Calculations on F in an interstitial site at the NiAl(110)–Ru(0001) coincidence boundary (one impurity atom per 0.93 nm², near-coincidence match of 8:15 surface cells, in-plane rotation 30°, misfit accommodated by straining the ruthenium -0.2% and -2.2%) with DFT (r2SCAN) (remark: this method missed its lab check; an idealized interface, with no sites tried inside the Ru; the conductor would break within itself first) yield a Rice-Wang change in the work of separation per solute atom (negative if embrittling) (solute on the Ru fracture surface) of -2.40 eV and a change in the work of separation per area (solute on the Ru fracture surface) of -0.41 J/m². With ωB97M-V//ωB97X-D3(BJ), we obtain for gaseous SnH(CF3) (name: hydrido(trifluoromethyl)tin) a Sn 5p share of the extra electron's orbital in the relaxed anion of 96 % and a root-mean-square radius of the extra electron's orbital in the relaxed anion of 2.0 Å. Calculations on amorphous Si2N2O with one added Al atom (+1 charge state, Fermi level at the middle of the gap, averaged over supercells using the most stable site in each) with HSE06 on r2SCAN geometries (remark: not checked against measurements; a learned potential made the glass; the guest binds to a flaw of the glass in some cells; the glass settled further in some cells) yield a solution energy (against a free Al atom) of -3.55 eV. With DFT (r2SCAN), we obtain for an O atom (bonded to 1 In, 2 Ga and 1 Zn; 2.84 Å from the defect) at an O vacancy holding two H (charge +2; as one H on metal and a hydroxyl; the missing O was bonded to 2 In, 1 Ga and 1 Zn; nearest metals Ga at 1.9 Å, Zn at 2.4 Å, In at 2.7 Å, In at 3.0 Å and In at 3.7 Å) in a-InGaZnO (In:Ga:Zn = 3:2:1) (remark: such values missed their lab check; a learned potential made the glass) a quadrupole coupling C_Q of ¹⁷O of 1.14 MHz and a field-gradient asymmetry η of 0.54.